First-principles data

Compound  Symmetry  Case  Method  ⟨dNN⟩ [Å]  Film thickness (nucleus to nucleus) [Å]  Closest atom–atom distance [Å]
L12 Pt3Ag  Pm-3m  (311) surface, 3.6 Å film  r²SCAN  2.643  3.133  2.582